Calculated properties

At the GW (G0W0@r2SCAN) level, CaLa2Te4 (I-42d) (start: r²SCAN) shows a theoretical E_gap of 2.29 eV.
At the DD-RSH-CAM level, MgCN2 (I-42d) shows a theoretical E_gap of 7.36 eV.
At the r²SCAN level, Mg4O5Sr (P21/m) shows a theoretical E_gap of 3.09 eV.
According to r2SCAN+rVV10, AgGaNb2S5 (P3m1) has a theoretical E_gap of 0.00 eV.
According to r2SCAN+rVV10, MgRu3Sb3 (Cm) has a theoretical E_gap of 0.00 eV.
According to HSE06, SSiTe (Cc) has a theoretical E_gap of 2.43 eV.
At the HSE06 level, FeTe2Tl (P21/c) shows a theoretical E_gap of 1.16 eV. Experimentally, FeTe2Tl (phase not stated) has a band gap of 0.42 eV (electrical conductivity vs temperature).
At the r²SCAN level, Al3MnY2 (R-3m) shows a theoretical E_gap of 0.00 eV.
According to r²SCAN, O2Zr (P3) has a theoretical E_gap of 3.82 eV. When O2Zr (phase not stated) is measured, the band gap is 5.8 eV.
At the r²SCAN level, C2CaO6Sn (P-1) shows a theoretical E_gap of 3.84 eV.
At the G0W0 with spin-orbit coupling level, Cd3S2Se (Cmc21) shows a theoretical E_gap of 2.17 eV.
At the HSE06 level, O5Y2Zr (Pnma) shows a theoretical E_gap of 4.70 eV.
At the HSE06 level, In2AlAs3 (I-4m2) shows a theoretical E_gap of 1.13 eV.
At the HSE06 level, CaReO3 (R-3c) shows a theoretical E_gap of 2.63 eV.
According to HSEsol, Cu4Li2Na4SiTe7 (C2221) has a theoretical E_gap of 1.30 eV.
According to r²SCAN, BeMn2Si3 (P4/mmm) has a theoretical E_gap of 0.00 eV.
According to r2SCAN+rVV10, AgGaSn2Bi4 (P3m1) has a theoretical E_gap of 0.00 eV.
At the r²SCAN level, NiPd5P (P4/mmm) shows a theoretical E_gap of 0.00 eV.
According to r2SCAN+rVV10, AlLaS5Si (Pna21) has a theoretical E_gap of 2.64 eV.
At the HSE06 level, ScSe2 (C2/m) shows a theoretical E_gap of 0.90 eV.
At the r²SCAN level, LiNb2O5 (Cmcm) shows a theoretical E_gap of 0.00 eV.
According to HSE06, Ge3N4 (R-3m) has a theoretical E_gap of 3.68 eV.
According to r²SCAN, SnSbTe (P-3m1) (remark: without spin-orbit coupling) has a theoretical E_gap of 0.00 eV.
According to r2SCAN+U, Co3O2(BO3) (Pbam) has a theoretical E_gap of 1.73 eV.
According to r2SCANh, BaMgS2 (Fdd2) has a theoretical E_gap of 3.90 eV.
According to r2SCAN+U, BiFeO6Sr2 (P21/m) has a theoretical E_gap of 1.35 eV.
At the r2SCAN+rVV10 level, Mg5N2Te2 (P4/mmm) shows a theoretical E_gap of 1.46 eV.
According to HSE06, Mn2O6Ta (P42nm) has a theoretical E_gap of 1.58 eV.
According to HSE06, Er2O36Ru12Sr3 (Pm) (remark: 4f levels left out) has a theoretical E_gap of 1.37 eV.
At the HSE06 level, AlCa2F13Li9N (I4mm) shows a theoretical E_gap of 4.33 eV.
According to r²SCAN, O4TbV (I41/a) (spin-paired calculation) (remark: 4f levels left out) has a theoretical E_gap of 3.18 eV.
At the HSE06 level, Fe2Li2O9Os2 (P-3c1) shows a theoretical E_gap of 2.35 eV.